Simulation summary

We ran r²SCAN+rVV10 on the band of the twist of CH2 bonded to C and N (mixed with the rock of CH3 bonded to C; 3 modes per cell) at the reacting site before the step O-H* + O-Hf(NEtMe)3* → (O)2Hf(NEtMe)2* + HNEtMe (earlier: Hf(NEtMe)4 binds at O-H and loses NEtMe as HNEtMe) on amorphous SiO2 with a surface OH density of 4.1 nm⁻² (1.5 nm² per periodic cell) (remark: not checked against measurements; one small patch, and a learned potential made the glass) and found that its infrared intensity (per cell, field normal to the surface) is 0.7 km/mol.
When C on Al's site next to interstitial O in alpha-Al2O3 in R-3c (charge +2, C1 symmetry, local vibrational mode: the 2nd highest of 5) is calculated with PBEsol at r²SCAN's lattice (remark: its lab check passed, but had no case like this), the harmonic wavenumber is 1089 cm-1.
When the reaction CoCl2(g) → Co(s) + Cl2(g) is calculated with optB88-vdW//rev-vdW-DF2 (remark: this method missed its lab check, putting depositions too far uphill), the electronic reaction energy is 0.39 eV, the reaction free energy with each gas at 1 bar (200 °C) is 0.61 eV, the reaction free energy with each gas at 1 bar (300 °C) is 0.65 eV and the reaction free energy with each gas at 1 bar (400 °C) is 0.70 eV.
When the gas-phase reaction SiH3I → SiH2I + H is calculated with r²SCAN-D4//PBE0-D3(BJ), the bond dissociation enthalpy at 298 K is 355.5 kJ/mol.
When the reaction HCOOH* → HCOO* + H* on Ni(111) is calculated with harmonic transition-state theory on rev-vdW-DF2 (remark: this method missed its lab check on barriers), the log10 of the forward rate constant in s⁻¹ (200 °C) is 10.8, the log10 of the forward rate constant in s⁻¹ (300 °C) is 11.2, the log10 of the forward rate constant in s⁻¹ (400 °C) is 11.5, the log10 of the backward rate constant in s⁻¹ (300 °C, per site at unit coverages) is 5.0 and the log10 of the reaction probability per collision from the gas (300 °C) is -0.1.
We ran HSE06 on Cl_O in low-density a-InGaZnO4 (5.53 g/cm³) (O site whose first shell was In at 2.14, 2.18, 2.25 and 2.26 Å, electron chemical potential at the CBM, atomic chemical potentials set by ½Cl2 and ½O2) (remark: a learned potential made the glass; not checked against measurements; one site in one model; the ion has left its site, so it's more like an interstitial near a neutral vacancy; in a larger cell the conduction band may take its electrons) and found that its formation energy (charge -1) is 1.66 eV.
When N on C's site with added H near the interface of SiO2 on 4H-SiC(11-20) (2.4 Å into the 4H-SiC from interface 1) is calculated with HSE06 (remark: one site in one model; not checked against measurements), the binding energy (positive if bound) relative to a free H atom (charge +1 before and after) is 1.48 eV.
When an added O atom (bonded to 4 Ta at 2.02 to 2.05 Å; 3.3 Å into the electrode from the electrode's outer plane) at interstitial O (3.3 Å into the electrode from the electrode's outer plane) in a stack of amorphous Al2O3 between TaN(001) electrodes with 4.8 more O per nm² is calculated with LAK ΔSCF on r²SCAN geometries (remark: atoms' shifts narrowly missed their lab check; one small model of the interface; the stack has a lower, rebuilt form; includes a wider rearrangement of the stack; the shift's zero is unsure by a few tenths of an eV; includes this model's interface dipole), the core-level O 1s binding-energy shift (relative to the mean line 3 to 5.5 Å from the metal in the amorphous Al2O3 without the defect) is -0.96 eV.
When a Ga atom (with a share of the trapped electrons; neighbours O at 1.86, 1.88 and 2.12 Å; nearest metal Zn at 2.49 Å; 1.48 Å from the defect) at an O vacancy (charge 0; the missing O was bonded to 1 Ga and 2 Zn; nearest metals Zn at 1.4 Å, Ga at 1.5 Å, Zn at 2.2 Å, Ga at 3.2 Å and Ga at 3.5 Å) in a-Ga-Zn-O (cation ratio Ga:Zn = 1:2) is calculated with LAK on r²SCAN geometries (remark: such values missed their lab check; a learned potential made the glass), the quadrupole coupling C_Q of ⁷¹Ga is 30.7 MHz and the field-gradient asymmetry η is 0.78.
We ran r²SCAN ΔSCF on r²SCAN+rVV10 geometries on a surface Ni atom (bonded to 4 Si, and to C and Ni of the adsorbate; 0.3 Å above the adsorbate-free surface's top heavy atom) beside reacted Ni(CO)4 (split into C3NiO3 (on Ni and Si) and CO (on Ni)) on clean NiSi(010) (Pnma setting, b the shortest axis) (at a coverage of 0.89/nm²) (remark: its lab check passed, but had no case like this; the thin slab distorts; the surface is metastable, as it has a lower form; other products may be lower) and found that its core-level Ni 2p3/2 binding-energy shift (relative to the substrate's own line) is -0.21 eV, its initial-state part of the Ni 2p3/2 shift (relative to the substrate's own line) is -0.27 eV and its final-state (screening) part of the Ni 2p3/2 shift (relative to the substrate's own line) is 0.06 eV.
When the gas-phase dissociative electron attachment e⁻ + CuCl(PF3) → CuCl + PF3⁻ is calculated with ωB97M-V//ωB97X-D3(BJ) (remark: not checked against measurements), the thermochemical threshold energy at 0 K is 1.81 eV.
When Au on Si's site at the 30° Shockley partial in Si in Fd-3m, No. 227 (Burgers vector 1/6⟨112⟩, line along ⟨110⟩, glide plane (111), core structure: glide set, with its core atoms paired along the line, one defect per 15.4 Å of line) is calculated with r²SCAN, the distance from Au to its nearest atom (at the core, charge -1) is 2.4 Å, the Löwdin charge of Au (at the core, charge -1) is 0.71 e, the distance of its best site from the core's centre (charge -1) is 2.0 Å and the excess Voronoi volume of its best site in the clean core (charge -1) is 8.2 %.
We ran DD-RSH-CAM on an Y-on-C substitution in 4H-SiC (2a site, CN = 4 (Si), d_avg = 1.89 Å) and found that its distance from the Y atom to its nearest neighbour, Si (charge +2) is 2.36 Å, its displacement of the Y atom from the lattice site (charge +2) is 0.98 Å, its distance from the Y atom to its nearest neighbour, Si (charge +1) is 2.35 Å, its displacement of the Y atom from the lattice site (charge +1) is 0.94 Å, its distance from the Y atom to its nearest neighbour, C (charge -1) is 2.41 Å and its displacement of the Y atom from the lattice site (charge -1) is 0.95 Å.
When the reaction SiI3N(CH3)2* → SiI2N(CH3)2* + I* on Si-terminated C49-TiSi2(021) (axes a < c < b) is calculated with r²SCAN+rVV10//rev-vdW-DF2 (remark: not checked against measurements), the reaction energy (each species adsorbed separately) is -1.83 eV.
When anatase TiO2 co-doped with 1 Pb substituting for Ti and 2 interstitial H per 8 formula units (most stable ordering identified (P2), optimized at zero stress, undistorted anatase axes labeled so that a ≤ b, single-domain state at 0 K and fixed strain) is calculated with PBEsol (remark: the same calculation in r2SCAN+rVV10 missed its lab check), the lowest principal static permittivity is 28.8, the middle principal static permittivity is 35.9 and the highest principal static permittivity is 40.2.
When an O atom (bonded to 1 In, 1 Ga and 1 Zn at 1.83 to 2.10 Å) in amorphous multicomponent oxide with In, Ga and Zn cations in a mole ratio of 4:2:3 (non-defective cell, melt-quench realization 4) is calculated with r²SCAN (remark: such values missed their lab check; a learned potential made the glass), the quadrupole coupling C_Q of ¹⁷O is 4.73 MHz and the field-gradient asymmetry η is 0.19.